When TiAgAl2 (100) [I-4m2] (t_film = 9.7 Å) is calculated with HLE17, the WF is 4.5 eV.
We ran HSE06+D3 on a freestanding sheet of Sr2TeBr2 [R-3m] (1L nanosheet) and found that its avg. NN distance r_NN is 3.123 Å, its vertical distance between the top and bottom atoms is 6.950 Å and its cell parameter a is 4.642 Å.
When Cr4GeC2As [P-6m2] is calculated with PET-OMat-S (machine-learned potential), the Voigt–Reuss–Hill shear modulus is 76.64 GPa, the Young's modulus (Voigt–Reuss–Hill average) is 200.6 GPa, the elastic stiffness c11 is 256.5 GPa, the elastic stiffness c12 is 123.7 GPa, the elastic stiffness c13 is 134.2 GPa and the elastic stiffness c33 is 275.8 GPa.
We ran r2SCAN+SOC on tetragonal Cs2AgF4 and found that its density of states within about 0.2 eV of the Fermi energy is 0.449 states/eV per atom.
When Li2RaGeSe4 (100) [I-42m] (t_film = 3.5 Å) is calculated with PBEsol, the theoretical band gap E_g is 1.8 eV.
When a rhenium substitutional on molybdenum (ReMo) in Hf2MoFe3 [R-3m] (site fraction 1/4) is calculated with PBEsol (remark: not the ground state), the substitution energy is -0.4 eV.
When Ca4Sn2S3O5 [Pm] is calculated with MACE-MPA-0 (machine-learned potential) (remark: doubtful: the cell and its end members may not have kept one structure), the alloy formation enthalpy from the Pbam parent compounds Ca2SnO4 and Ca2SnS4 is 111.9 meV atom⁻¹.
When a cobalt substitutional on gold (CoAu) (site 2 of 2) in cesium tetrafluoroaurate(III) (CsAuF4) [C2/m] (site fraction 1/4) is calculated with TASK, the theoretical width of the largest electronic gap close to E_F is 1.626 eV and the theoretical E_gap (HOMO-LUMO) is 1.626 eV.
When a (001) thin film of Fe3Pt2 (approximately 9 Å thick, {100} in cubic notation, with cobalt replacing the outermost iron) is calculated with MVS, the total magnetic moment per atom is 1.6 μB per atom.
We ran HSE06 on a (100) thin film of Ir3Co (approximately 8 Å thick, with Fe on the outermost Co sites) (remark: doubtful) and found that its degree of spin polarisation around E_F is -15.67 %.
We ran r2SCAN+D3(BJ) on the (010) surface of Bi2InO4F [C2/m] (6.8 Å film) and found that its EA is 3.8 eV.
We ran HSE06+D3 on ordered TiSe0.5S2.5 [Pm] and found that its crystal density is 3.647 g/cm^3, its avg. NN distance r_NN is 2.265 Å, its cell parameter a is 4.966 Å, its b-axis lattice constant is 3.403 Å, its unit cell dimension c is 9.091 Å and its lattice angle β of the conventional cell is 96.77 °.
When the (110) surface of Ru4IrNiAl4 [P4mm] (4.1 Å film) is calculated with LDA, the WF is 5.1 eV.
We ran r²SCAN on Rb2KCu3As2 [R-3m] and found that its hole conductivity effective mass (directional harmonic mean) is 1.089 mₑ, its Voigt–Reuss–Hill shear modulus is 7.78 GPa, its Young's modulus (Voigt–Reuss–Hill average) is 21.11 GPa, its elastic stiffness c11 is 38.56 GPa, its elastic stiffness c12 is 12.66 GPa and its elastic stiffness c13 is 18.46 GPa.
When the (110) face of germanium ditelluride (GeTe2) [I-42d] (t_film = 8.2 Å) is calculated with HSE06, the theoretical smallest direct gap is 0.563 eV.
When a titanium substitutional on niobium (TiNb) in K3Ta2NbO9 [Cmmm] (site fraction 1/4) is calculated with r2SCAN+rVV10 (remark: doubtful: the moment doesn't fit the electron count, so bands are partly filled on this k-mesh), the total magnetization of the cell is 0.882 μB and the largest single-site spin moment (m_max) is 0.045 μB.
We ran r²SCAN on a neutral missing zinc atom (VZn) (site 1 of 5) in ordered Mg0.125Zn0.875O [Cm] (32-site supercell) and found that its mean outward relaxation of the nearest neighbours around the defect is 0.199 Å and its largest displacement of a host atom is 0.213 Å.
When a sheet of Bi5SbS2Te7 [Cm] (2 layers) is calculated with HSE06+D3(BJ), the theoretical smallest direct gap is 1.141 eV and the hole conductivity effective mass (directional harmonic mean) is 1.241 mₑ.
We ran r²SCAN on a neutral missing arsenic atom (VAs) (site 2 of 2) in Rb2Cd5As4 [Cmcm] (44-site supercell) and found that its mean outward relaxation of the nearest neighbours around the defect is -0.292 Å and its largest displacement of a host atom is 1.039 Å.
When a germanium substitutional on indium (GeIn) (site 4 of 4) in In4Au3SnBi [P3m1] (site fraction 1/16) is calculated with r2SCAN-L, the density of states within about 0.4 eV of the Fermi energy is 0.364 states/eV per atom.
We ran LDA on Mg4AgGa5 (101) [P4/mmm] (t_film = 8.9 Å) and found that its density of states within about 0.2 eV of the Fermi energy is 0.394 states/eV per atom.
We ran HSE06 on an indium substitutional on aluminum (InAl) in Co2Al2Si [P-3m1] (site fraction 1/12) and found that its density of states within about 0.4 eV of the Fermi energy is 0.431 states/eV per atom.
We ran mBEEF on MoSi2-type Ti2Pd (101) (t_film = 5.9 Å) and found that its density of states within about 0.2 eV of the Fermi energy is 1.230 states/eV per atom.
When BaCaTiSe4 [P2_1/m] is calculated with vdW-DF (remark: doubtful: it includes the strain energy of another functional's geometry), the enthalpy of formation is -1.8 eV atom⁻¹.
We ran PBEsol on neutral interstitial lithium (Li(i)) in Fr2LiInCl6 [Fm-3m] (30-atom simulation cell, with respect to the elemental phases) and found that its formation enthalpy is -0.5 eV.
When Fe3Co2Pd (110) [P4/mmm] (t_film = 5.8 Å) is calculated with PBEsol (remark: doubtful), the degree of spin polarisation around E_F is -58.71 %.
We ran MACE-MPA-0+D3(BJ) (machine-learned potential) on a freestanding sheet of YSiTe3 [P-31m] (1L nanosheet) and found that its enthalpy of formation is -0.6 eV atom⁻¹.
We ran r²SCAN on Ru2Co3 (100) [C2/m] (t_film = 7.2 Å) and found that its WF is 4.6 eV.
When Zr2V3IrGa2 [Imm2] is calculated with PBEsol, the enthalpy of formation is -0.2 eV atom⁻¹.
When a sodium substitutional on indium (NaIn) (site 2 of 3) in Pt3In2 [P6_3/mmc] (site fraction 1/16) is calculated with SG4, the density of states within about 0.4 eV of the Fermi energy is 0.326 states/eV per atom.
We ran r²SCAN on a cadmium substitutional on palladium (CdPd) in TiPdAu6 [C2/m] (site fraction 1/4) and found that its substitution energy is -0.3 eV.
When a (110) thin film of MgIr8 (approximately 12 Å thick, {100} in cubic notation, with cobalt replacing the outermost iridium) is calculated with HSE06, the theoretical band gap E_g is 0.0 eV.